[Tersoff (force field)] ordered Ge₀.₁₂₅Si₀.₈₇₅ (space group Cm), P = 0.5 GPa (remark: without LO-TO splitting): top zone-centre optical mode = 534 cm^-1